When the gas-phase ion-pair formation e⁻ + AuMe2 → AuMe⁺ + CH3⁻ + e⁻ is calculated with r2SCAN-D4//ωB97X-D3(BJ) (remark: not checked against measurements), the thermodynamic threshold energy at 0 K is 10.75 eV.

When the gas-phase electron–HfOBr2 collision process yielding the HfOBr⁺ fragment ion, a neutral Br atom and 2 free electrons is calculated with ωB97M-V//ωB97X-D3(BJ) (remark: not checked against measurements), the thermodynamic threshold energy at 0 K is 11.89 eV.

We ran CCSD(T)//ωB97X-D3(BJ) on the gas-phase EI fragmentation pathway NH2I + e⁻ → NHI + H⁺ + 2e⁻ (remark: not checked against measurements) and found that its thermodynamic threshold energy at 0 K is 17.61 eV.

When the gas-phase dissociative electron attachment e⁻ + Sn(iPr) → Sn⁻ + iPr is calculated with ωB97M-V//ωB97X-D3(BJ) (remark: not checked against measurements), the thermodynamic threshold energy at 0 K is 0.73 eV.

We ran B2GP-PLYP-D3(BJ)//ωB97X-D3(BJ) on the gas-phase dissociative ionization e⁻ + dmbd → CH3C(CH2)C(CH2)2⁺ + H + 2 e⁻ (parent molecule: 2,3-dimethyl-1,3-butadiene) (remark: this method's mean absolute error is over its lab check's limit) and found that its thermodynamic threshold energy at 0 K is 11.45 eV.

When the gas-phase ion-pair formation e⁻ + GaMe(iBu) → Ga(iBu)⁺ + CH3⁻ + e⁻ is calculated with B2GP-PLYP-D3(BJ)//ωB97X-D3(BJ) (remark: not checked against measurements), the thermodynamic threshold energy at 0 K is 8.64 eV.

When the gas-phase dissociative electron attachment e⁻ + Te(NH2)(NEtMe) → Te(NEtMe) + NH2⁻ is calculated with r2SCAN-D4//ωB97X-D3(BJ) (remark: not checked against measurements), the thermodynamic threshold energy at 0 K is 1.46 eV.

When the gas-phase dissociative electron attachment e⁻ + GeMeI3 → GeI3⁻ + CH3 is calculated with B2GP-PLYP-D3(BJ)//ωB97X-D3(BJ) (remark: not checked against measurements), the thermodynamic threshold energy at 0 K is -0.76 eV.

We ran B2GP-PLYP-D3(BJ)//ωB97X-D3(BJ) on the gas-phase ion-pair formation e⁻ + SnH3I → SnH3⁺ + I⁻ + e⁻ (remark: not checked against measurements) and found that its thermodynamic threshold energy at 0 K is 7.45 eV.

When the gas-phase dissociative electron attachment e⁻ + In(dmae) → In⁻ + dmae (dmae: 2-dimethylaminoethoxo) is calculated with PBE0-D3(BJ)//ωB97X-D3(BJ) (remark: not checked against measurements; an atom's spin-orbit lowering may be too small), the thermodynamic threshold energy at 0 K is 3.21 eV.

We ran r2SCAN-D4//ωB97X-D3(BJ) on the gas-phase dissociative electron attachment e⁻ + SiMe(NHMe) → SiMe⁻ + NHMe (remark: not checked against measurements) and found that its thermodynamic threshold energy at 0 K is 3.08 eV.

When the gas-phase dissociative ionization e⁻ + AgCl(PMe3) → AgCl + PMe3⁺ + 2 e⁻ is calculated with B2GP-PLYP-D3(BJ)//ωB97X-D3(BJ) (remark: not checked against measurements), the thermodynamic threshold energy at 0 K is 9.69 eV.

We ran B2GP-PLYP-D3(BJ)//ωB97X-D3(BJ) on the gas-phase dissociative ionization e⁻ + SbMe3 → SbMe2 + CH3⁺ + 2 e⁻ (remark: not checked against measurements) and found that its thermodynamic threshold energy at 0 K is 12.21 eV.

When the gas-phase dissociative ionization e⁻ + GeMe3(NSi2H6) → GeMe2(NSi2H6) + CH3⁺ + 2 e⁻ is calculated with PBE0-D3(BJ)//ωB97X-D3(BJ) (remark: not checked against measurements), the thermodynamic threshold energy at 0 K is 13.32 eV.

We ran B2GP-PLYP-D3(BJ)//ωB97X-D3(BJ) on the electron-induced dipolar dissociation of gaseous CHF2CH2 into CHF2⁺ and CH2⁻ (parent molecule: 2,2-difluoroethyl radical) (remark: not checked against measurements) and found that its thermodynamic threshold energy at 0 K is 12.47 eV.

We ran PBE0-D3(BJ)//ωB97X-D3(BJ) on the gas-phase dissociative ionization e⁻ + Fe(OH)2 → Fe(OH)⁺ + OH + 2 e⁻ (remark: not checked against measurements) and found that its thermodynamic threshold energy at 0 K is 12.05 eV.

When the gas-phase dissociative ionization e⁻ + LaH(vinyl)2 → LaH(vinyl)⁺ + C2H3 + 2 e⁻ is calculated with r2SCAN-D4//ωB97X-D3(BJ) (remark: not checked against measurements), the thermodynamic threshold energy at 0 K is 8.36 eV.

We ran CCSD(T)//ωB97X-D3(BJ) on the electron-induced dipolar dissociation of gaseous SnCl2(NH2)2 into Cl⁻ and SnCl(NH2)2⁺ (remark: not checked against measurements) and found that its thermodynamic threshold energy at 0 K is 7.57 eV.

We ran r2SCAN-D4//ωB97X-D3(BJ) on the gas-phase dissociative ionization e⁻ + IrH2F2 → IrHF2 + H⁺ + 2 e⁻ (remark: not checked against measurements) and found that its thermodynamic threshold energy at 0 K is 16.15 eV.

We ran r2SCAN-D4//ωB97X-D3(BJ) on the gas-phase dissociative ionization e⁻ + Ta(NtBu)(NEtMe)3 → Ta(NEtMe)3⁺ + NtBu + 2 e⁻ (remark: not checked against measurements) and found that its thermodynamic threshold energy at 0 K is 10.72 eV.

When the gas-phase ion-pair formation e⁻ + SeH(SMe) → SeH⁻ + SMe⁺ + e⁻ is calculated with ωB97M-V//ωB97X-D3(BJ) (remark: not checked against measurements), the thermodynamic threshold energy at 0 K is 9.42 eV.

When the gas-phase dissociative electron attachment e⁻ + AsHMe → AsMe + H⁻ is calculated with PBE0-D3(BJ)//ωB97X-D3(BJ) (remark: not checked against measurements), the thermodynamic threshold energy at 0 K is 2.24 eV.

When dissociative electron attachment to gas-phase HNSi yielding NH⁻ + Si (parent molecule: iminosilylene) is calculated with B2GP-PLYP-D3(BJ)//ωB97X-D3(BJ) (remark: not checked against measurements), the thermodynamic threshold energy at 0 K is 6.22 eV.

When the gas-phase ion-pair formation e⁻ + InH2(OiPr) → InH2⁻ + OiPr⁺ (rearranged) + e⁻ is calculated with PBE0-D3(BJ)//ωB97X-D3(BJ) (remark: not checked against measurements), the thermodynamic threshold energy at 0 K is 7.54 eV.